Task: estimate the DFT-r2SCAN result for a Bi_Te center in a sheet of WTe₂ (tungsten ditelluride) (1 in 24) (remark: doubtful).
Answer: substitution energy 1.7 eV

Task: estimate the AM05 result for a Sb_Se center (site 2 of 2) in Pb₈SSe₆Te (Cmmm, orthorhombic) (1 in 12) (remark: doubtful: it includes the strain energy of another functional's geometry).
Answer: substitution energy 1.9 eV

Q: What does DFT (LDA) give for a Co_Ge center in wurtzite-derived magnesium germanium nitride (1 in 8) (remark: doubtful: it includes the strain energy of another functional's geometry)?
A: The substitution energy is 3.8 eV.

Q: What does DFT (LDA) give for a Se_Te center (site 1 of 2) in Sn₅Te₆ (C2/m, monoclinic) (1 in 18) (remark: doubtful: it includes the strain energy of another functional's geometry)?
A: The substitution energy is -0.2 eV.

Task: estimate the DFT-HSE06 result for a N_O center in ScCuOS (R3̄m, rhombohedral) (1 in 8) (remark: doubtful: it includes the strain energy of another functional's geometry).
Answer: substitution energy 4.4 eV

Q: What does PET-OMat-S (machine-learned potential) give for Ga substituting for Hg (site 3 of 4) in Hg4Zn3Se2Te5 (Cm) (1 in 12)?
A: The substitution energy is -0.5 eV.

Task: estimate the DFT (LDA) result for a P_Se center (site 1 of 2) in Zn₃Se₂Te (P3m1, trigonal) (1 in 8) (remark: doubtful: it includes the strain energy of another functional's geometry).
Answer: substitution energy 1.4 eV

Task: estimate the mBEEF result for a B_N center (site 1 of 6) in Hf₃Zr₄CN₆ (P1, triclinic) (1 in 12) (remark: doubtful: it includes the strain energy of another functional's geometry).
Answer: substitution energy 1.9 eV

Task: estimate the DFT-r2SCAN result for a Te_As center (site 6 of 8) in Ga₃AlAs₄ (P3m1, trigonal) (1 in 24) (remark: doubtful).
Answer: substitution energy 1.2 eV

Q: What does AM05 give for a Ru_Nb center in Nb₃S₄ (P6₃/m, hexagonal) (1 in 12) (remark: doubtful: it includes the strain energy of another functional's geometry)?
A: The substitution energy is 2.3 eV.

Q: What does vdW-DF3-opt2 give for Al substituting for Ga (site 3 of 5) in In3Ga5TeSe7 (P3m1) (1 in 15) (remark: doubtful: it includes the strain energy of another functional's geometry)?
A: The substitution energy is -0.4 eV.

Q: What does PET-OMat-S (machine-learned potential) give for Pb substituting for B (site 2 of 5) in MgB7 (C2/m) (1 in 56)?
A: The substitution energy is 6.4 eV.

Q: What does DFT-PBEsol give for a Bi_Si center (next to 4 Si and 4 Zr) in ZrSi₂ (zirconium disilicide) (C2/c, monoclinic) (1 in 20)?
A: The substitution energy is 1.8 eV.

Task: estimate the PET-OMat-S (machine-learned potential) result for a S_Se center (site 1 of 3) in Cr₇Se₈ (C2/m, monoclinic) (1 in 16).
Answer: substitution energy -0.2 eV

Task: estimate the DFT-r2SCAN result for a Br_Se center (3-fold site) in LaZr₄Se₈ (R3̄m, rhombohedral) (1 in 16).
Answer: substitution energy 0.2 eV

Q: What does OFR2 give for a Cu_Zn center in ZnTa₂N₄ (I4₁/amd, tetragonal) (1 in 4) (remark: doubtful: it includes the strain energy of another functional's geometry)?
A: The substitution energy is 2.0 eV.

Q: What does DFT-r2SCAN give for P substituting for O in RuO3 (P6322) (1 in 18)?
A: The substitution energy is -3.0 eV.

Task: estimate the PBEsol+D3(BJ) result for a Sn_Al center (site 1 of 2) in In₂GaAl₃Sb₆ (Pmm2, orthorhombic) (1 in 6) (remark: doubtful: it includes the strain energy of another functional's geometry).
Answer: substitution energy 0.7 eV

Q: What does AM05 give for a P_Se center (site 4 of 4) in PbSnSe₂ (P2/m, monoclinic) (1 in 16) (remark: doubtful: it includes the strain energy of another functional's geometry)?
A: The substitution energy is 1.2 eV.

Q: What does DFT-PBEsol give for a Sb_Sn center (site 2 of 4) in Si₆CSn₄Ge (P1, triclinic) (1 in 12)?
A: The substitution energy is 0.4 eV.

Q: What does DFT-PBEsol give for Nb substituting for U in UPt2Si2 (Fmmm) (1 in 6)?
A: The substitution energy is 1.1 eV.

Task: estimate the r2SCAN+SOC result for Sr substituting for Mo in A15 Mo3Ge (Pm-3n) (1 in 24) (remark: doubtful: it includes the strain energy of another functional's geometry).
Answer: substitution energy 4.4 eV

Task: estimate the DFT-HSE06 result for a Hg_Au center (site 2 of 2) in SrAuAs (P6̄m2, hexagonal) (1 in 12).
Answer: substitution energy 1.1 eV

Q: What does DFT-HSE06 give for a P_Se center (site 1 of 3) in Pb₄Sn₃S₄Se₃ (Cm, monoclinic) (1 in 9) (remark: doubtful: it includes the strain energy of another functional's geometry)?
A: The substitution energy is 1.2 eV.